Calculated properties

crystal  space group  system  functional  remark  result
RbTlPuF6 (rubidium thallium plutonium fluoride)  P-31c  -  r²SCAN  -  plutonium site moment 3.51 μ_B
lanthanum orthoantimonate  P21/c  -  r²SCAN  -  stiffness coefficient c44 103 GPa; stiffness coefficient c55 51.2 GPa; stiffness coefficient c66 24.6 GPa; stiffness coefficient c15 -4.1 GPa; stiffness coefficient c25 0.0 GPa; stiffness coefficient c35 -9.6 GPa
AgCrF7 (silver chromium fluoride)  Pnma  -  r²SCAN  -  ρ 3.71 g cm⁻³
Rb5ErMo4O16 (rubidium erbium molybdenum oxide)  P2/c  -  r²SCAN  4f levels left out  energy above the ground-state hull 0.0 meV atom⁻¹; ρ 4.34 g cm⁻³
Yb3Ge8  P-1  -  r²SCAN  -  shortest Ge–Ge bond length 2.47 Å; closest Yb–Ge contact distance 2.88 Å
C15H16INO  P-1  -  r²SCAN+rVV10  -  E(VB) − E(VB−1) 0.01 eV
NiTa4Te4 (nickel tantalum telluride)  Pbam  -  r²SCAN+rVV10  -  Ni-projected spin moment magnitude from a calculation with spin-orbit coupling 0.20 μ_B; net spin magnetic moment including spin–orbit interaction 0.63 μB per formula unit
intermetallic MgPd4In3  I4/mmm  -  r²SCAN  -  electronic density of states at the Fermi level N(E_F) 0.31 per eV per atom
Ba2TiTaO6 (barium titanium tantalum oxide)  Immm  -  HSE  -  calculated band gap E_g 1.29 eV
intermetallic Mg2Ir3Sn  Cmmm  -  r²SCAN  -  spectral reflectance R(λ) at 450 nm 48 %; spectral reflectance R(λ) at 550 nm 51 %; spectral reflectance R(λ) at 633 nm 52 %; spectral reflectance R(λ) at 650 nm 52 %
intermetallic TiCuAl2  P4/mmm  -  r²SCAN  -  modulus of the copper nuclear quadrupole coupling e²Qq/h 18.5 MHz; highest NQR transition frequency for Cu 9.27 MHz; principal component of the electric field gradient at the aluminum site 2.24 ×10²¹ V/m²; electric field gradient asymmetry η at the aluminum nucleus 0.03; modulus of the aluminum nuclear quadrupole coupling e²Qq/h 7.94 MHz; highest NQR transition frequency for Al 2.38 MHz
Ba2MnTaO6 (barium manganese tantalum oxide)  Pnma  -  r²SCAN+U shifted to the HSE06 gap  -  refractive index in the long-wavelength limit 2.18; electronic contribution to the dielectric constant 4.75; refractive index at 589 nm 2.28; birefringence Δn at long wavelengths 0.027; Δn at 589 nm 0.042; Abbe number (ν_d) 11
CsTl2NpBr8  P2/m  -  r²SCAN+U  -  volume per atom 41.4 A^3/atom
C6H13NO2  P1  -  r²SCAN+rVV10  -  calculated band gap E_g 5.49 eV
C18H34N4O10U  P-1  -  r²SCAN+rVV10  -  number of electrons in occupied 2p states per N atom 2.6; VBM-referenced center of mass of the occupied N 2p partial DOS -6.05 eV; number of electrons in occupied 1s states per H atom 0.7; VBM-referenced center of mass of the occupied H 1s partial DOS -4.40 eV; number of electrons in occupied 6d states per U atom 1.7; VBM-referenced center of mass of the occupied U 6d partial DOS -4.06 eV
intermetallic BaAg5  F-43m  -  r²SCAN  -  formation energy -0.10 eV atom⁻¹
molybdenum phosphide  I41md  -  r²SCAN  -  interband part of Im ε(ω) at a photon energy of 3 eV 17; interband part of Im ε(ω) at a photon energy of 5 eV 14
BaSr2(PO4)2  R-3m  -  r²SCAN  -  mean atoms-in-molecules (AIM) charge on Ba 1.65 e; mean atoms-in-molecules (AIM) charge on Sr 1.68 e; mean atoms-in-molecules (AIM) charge on P 3.85 e; mean atoms-in-molecules (AIM) charge on O -1.59 e
Li4Cu3AcF12 (lithium copper actinium fluoride)  Im-3  -  r²SCAN+U  -  Fermi-level density of states g(E_F) in the presence of SOC 0.76 per eV per atom
Sr3Mn2HfO9  P-3m1  -  HSE  -  magnitude of the largest Mn magnetic moment within atomic spheres 2.56 μ_B
intermetallic La2CuZn  P4/mmm  -  r²SCAN  -  real part of the dielectric function at 633 nm -2.5; absorptive part ε_2 of the complex permittivity for 633 nm light 20
LaBiRu2O7  Imma  99Ru Mössbauer spectrum  r²SCAN  -  ⟨δ⟩ relative to Ru metal -0.32 mm/s
intermetallic La2PdIn  P4/mmm  -  r²SCAN  -  electronic density of states at the Fermi level N(E_F) 0.76 per eV per atom
intermetallic La2PdAl7  P-4m2  -  r²SCAN  -  shortest Al–Al bond length 2.56 Å; closest Pd–Al contact distance 2.56 Å; closest La–Al contact distance 3.29 Å